Computed values

- Pd2Cd5Ga (I4/mcm): r²SCAN ρ 9.35 g/cc, cohesive energy of the solid 2.24 eV atom⁻¹, DOS at EF 0.272 per eV per atom
- LiMgPtIn (No. 216): phonons alone in r2SCAN, at 300 K r2SCAN electron mean free path at 300 K 16.8 nm
- NaCu2S2 (No. 12): r2SCAN+rVV10 enthalpy of formation -0.59 eV atom⁻¹
- Mg4HgIn (No. 123): GGA-PBEsol phonon-limited electrical resistivity at 300 K in the lowest-resistivity direction 6.76 μΩ-cm, ratio of the largest to the smallest principal resistivity 1.22, phonon contribution to the electrical resistivity at 77 K (Ziman formula) 1.45 μΩ-cm, relative temperature coefficient of the electron-phonon resistivity, d(ln ρ)/dT, at 300 K 0.35 % per K, Drude transport lifetime τtr at T = 300 K 10.0 fs, plasma frequency (PBEsol) 8.24 eV
- SnSb2Te4 (R-3m): HSE enthalpy of formation -0.17 eV atom⁻¹; vs expt.: formation enthalpy = -140.4 kJ/mol (298 K, EMF)
- Rb2ZrSe3 (No. 63): r2SCAN+rVV10 atomic volume 33.9 Å^3/atom
- Li4Ni3Zn3 (No. 160): r²SCAN ρ 5.51 g/cc, DOS at EF 0.416 per eV per atom
- MgCuAl (No. 74): r2SCAN, for the best-conducting or the mean polarisation (remark: above a zero of ε1 at 0.70 eV that is too damped to count) lowest plasmon energy ħω_p (highest-conductivity or averaged polarization) 14.58 eV